| Formula | Space group | Theory | Remark | Result |
|---|---|---|---|---|
| LaMn2C2 | Fddd | r²SCAN | - | modulus of elasticity in shear 44.0 GPa; modulus of elasticity 117 GPa; Poisson's ratio 0.33; ρ_calc 6.94 g/cm^3; inverse volume compressibility 116 GPa; universal anisotropy 3.9 |
| ZnTi2(PO4)3 | R-3c | r2SCAN+U | - | volume 12.2 Å³/atom |
| ZrCoGa5 | P4/mmm | r²SCAN | metallic, and in good metals electrons carry most of the heat | κel at 300 K from the Wiedemann–Franz relation 43 W/m-K; bulk-to-shear modulus ratio 1.87; speed of sound (longitudinal) 5.24 km s⁻¹; shear-wave speed cs 2.93 km s⁻¹; mean sound velocity vm 3.26 km s⁻¹; Debye temperature TD 386 K; minimal lattice thermal conductivity (k_min) 0.98 W/m-K |
| Ba2InF8 | P-1 | r²SCAN | - | n(Ba 5p) per atom summed over filled states 5.9; DOS-weighted average of E − E_VBM over occupied Ba 5p states -8.57 eV; n(In 5s) per atom summed over filled states 0.4; DOS-weighted average of E − E_VBM over occupied In 5s states -3.78 eV; n(In 5p) per atom summed over filled states 0.5; DOS-weighted average of E − E_VBM over occupied In 5p states -2.29 eV |
| Mg8Ir2In | Cm | r²SCAN | - | electric field gradient Vzz at In -10.3 ×10²¹ V/m²; η of the EFG at In 0.82; modulus of the indium nuclear quadrupole coupling e²Qq/h 192 MHz; highest nuclear quadrupole resonance frequency of indium 30.1 MHz |
| WRuAl | Cmcm | r²SCAN | - | N(EF) including spin-orbit coupling 0.37 per eV per atom; cohesion energy calculated with SO coupling 6.19 eV/atom |
| PI3 | P6_3 | r2SCAN+rVV10 | - | volume 39.5 Å³/atom |
| HfZrCSb | P63mc | r²SCAN | - | volume-normalised absorption cross-section of a small spherical particle in water over 400–700 nm 17 μm²/μm³; volume-normalised absorption cross-section of a small spherical particle in water over 700–1350 nm 5.5 μm²/μm³ |